At the SOGGA11 level, an In atom occupying a Ge lattice site (site 2 of 3) in La2Pd3ZnGe4 (#21) (on 1 of 12 sublattice sites) (remark: doubtful: it includes the strain energy of another functional's geometry) shows a substitution energy of 0.46 eV.
At the r²SCAN+D3(BJ) level, a Ta atom occupying a Ti lattice site in TiWPt2Si4 (#123) (on 1 of 4 sublattice sites) shows a substitution energy of 0.82 eV.
At the HSE06 level, a Sb atom occupying a Si lattice site in chalcopyrite ZnSiP2 (on 1 of 8 sublattice sites) (remark: doubtful: it includes the strain energy of another functional's geometry) shows a substitution energy of 2.52 eV.
According to N12, a Ta atom occupying a Cu lattice site in Cu3Au-type PdCu3 (on 1 of 24 sublattice sites) (remark: doubtful: it includes the strain energy of another functional's geometry) has a substitution energy of 0.05 eV.
According to vdW-DF, a Ta atom occupying a Ti lattice site in TiNbCo4Al2 (#115) (on 1 of 4 sublattice sites) (remark: doubtful: it includes the strain energy of another functional's geometry) has a substitution energy of 0.68 eV.
According to PBEsol, Co substituting for Pt (next to 3 Hf, 1 In and 8 Pt) in HfPt4In (P21/m) (1 in 16) has a substitution energy of 1.16 eV.
According to PBEsol, a Ti atom occupying an Y lattice site (site 2 of 2) in CaY2ZrP4 (#10) (on 1 of 8 sublattice sites) has a substitution energy of 0.77 eV.
According to r²SCAN, Mn substituting for Pd in PdTe5 (P2/m) (1 in 4) has a substitution energy of 0.02 eV.
At the PBEsol level, a Cu atom occupying a Cd lattice site in hexagonal CdTe (on 1 of 18 sublattice sites) shows a substitution energy of 1.21 eV.
According to r²SCAN, an As atom occupying a Sn lattice site (next to 4 Si) in Si2GeSn (#1) (on 1 of 8 sublattice sites) (remark: doubtful: it includes the strain energy of another functional's geometry) has a substitution energy of -0.32 eV.
According to HSE06, a P atom occupying an O lattice site in Ba2Y2Ge2O (#139) (on 1 of 5 sublattice sites) has a substitution energy of 4.42 eV.
According to PBEsol, a Sn atom occupying a Sc lattice site in Sc4AlN5 (#87) (on 1 of 12 sublattice sites) has a substitution energy of 4.86 eV.
According to r²SCAN+rVV10, a Cr atom occupying a Ti lattice site (7-fold site) in Ti5Se4 (#87) (on 1 of 15 sublattice sites) (remark: doubtful: it includes the strain energy of another functional's geometry) has a substitution energy of 1.93 eV.
According to PBEsol, a Ti atom occupying a vanadium lattice site (next to 4 Mo, 4 Pd and 6 V) in V3Mo2Pd (#123) (on 1 of 12 sublattice sites) has a substitution energy of -0.66 eV.
According to r²SCAN+rVV10, Pb substituting for Ga in Mg2GaSbN4 (Pmn21) (1 in 4) has a substitution energy of 3.73 eV.
At the HSE06 level, a Ge atom occupying an As lattice site (site 2 of 2) in Ga3As2Sb (#157) (on 1 of 12 sublattice sites) (remark: doubtful) shows a substitution energy of 1.33 eV.